First-principles data

Crystal  Space group  System  Theory  Result
Sr5Cd3  I4/mcm  -  r2SCANh  theoretical energy gap 0.00 eV
Li2Co3NbO8  P63mc  (10-10) surface  r2SCAN+rVV10  electron affinity (semilocal DFT) 3.55 eV; VBM depth below vacuum (semi-local functional) 4.96 eV
ZnIn2SnAs4 (211) surface  I-42m  -  r2SCAN+rVV10  surface energy γ 0.81 J/m²
TaNb15B16 (001) surface  Cmm2  -  r2SCAN meta-GGA  surface energy γ 3.46 J/m²
brownmillerite Sr2In2O5  -  -  r2SCAN+rVV10, averaged at 300 K  average effective mass of holes 0.76 m₀
PbCuF4  I4/mcm  -  GGA-PBEsol  enthalpy of formation -1.92 eV/atom
CaTi2N3  Immm  -  revTPSS  atomic volume 11.8 Å^3/atom
Ca7MgZr8(BO3)16  R-3  no spin  PBE0  enthalpy of formation -3.04 eV/atom
CuCd2GaTe4 (110) surface  I-42m  -  r2SCAN+rVV10  electron affinity (semilocal DFT) 4.29 eV; VBM depth below vacuum (semi-local functional) 5.09 eV
Na3MoN3 (010) surface  Cc  -  r2SCAN meta-GGA  E_vac − E_VBM 2.28 eV
Zr3Ga3Al  C2/m  -  r2SCAN, harmonic  lowest optical phonon frequency ω_opt(Γ) in r2SCAN (< 0 if imaginary) 75 cm⁻¹; r2SCAN maximum zone-center phonon frequency without the nonanalytic correction 358 cm⁻¹; lowest r2SCAN phonon frequency at zone-boundary points q = G/2 (negative if imaginary) 40 cm⁻¹; phonon ω_min (r2SCAN, negative if imaginary, else 0) 0 cm⁻¹; highest phonon frequency calculated with r2SCAN 363 cm⁻¹; average phonon frequency (r2SCAN) 185 cm⁻¹
LaRhPt2  R-3m  -  r2SCAN meta-GGA  ρ 13.91 g/cm³; energy relative to competing phases 16 meV atom⁻¹; crystal binding energy relative to isolated atoms 6.07 eV/atom; Fermi-level density of states 0.66 per eV per atom
Ca5Al2Bi6  Pbam  -  r2SCAN+rVV10, with faces that a learned potential relaxed and DFT didn't  E_f (5 nm NP, from slabs relaxed by MLIP, not DFT) -0.609 eV/atom
PbBrF  P4/nmm  -  HSE06 hybrid DFT  theoretical lowest direct bandgap 3.50 eV
K2MgTe2  Ibam  neutral Mg vacancy  r2SCAN+rVV10  change in net magnetic moment per vacancy 0.00 μ_B
Y3NTe3  P2_1/c  -  HSE06 hybrid DFT  theoretical energy gap 1.84 eV
In2V2O7  Fd-3m  -  r2SCAN meta-GGA  ρ 6.19 g/cm³; energy relative to competing phases 87 meV atom⁻¹; crystal binding energy relative to isolated atoms 5.29 eV/atom
Sc6Ni2Ge  P-62m  -  r2SCAN meta-GGA  enthalpy of formation -0.38 eV/atom
ErPdAs  P6_3/mmc  -  r2SCAN meta-GGA  enthalpy of formation -1.28 eV/atom
TaMo2O6  P42/mnm  -  r2SCAN meta-GGA  shear modulus μ 96 GPa; modulus of elasticity in tension 253 GPa
AgCu2AsS4  Pmn2_1  -  an optimally tuned hybrid with spin-orbit coupling  theoretical energy gap 1.29 eV
ZrNbGe  I4/mmm  -  r2SCAN meta-GGA  shear modulus μ 68 GPa; modulus of elasticity in tension 177 GPa
Sc8Al7CrF48 (01-12) surface  R-3  -  r2SCAN meta-GGA  surface energy γ 0.80 J/m²
cubic double perovskite Ba2CaMoO6  -  -  the study of doping limits (r2SCAN+rVV10, against HSE06's band edges)  n-type Fermi-level pinning position below the conduction band edge -0.92 eV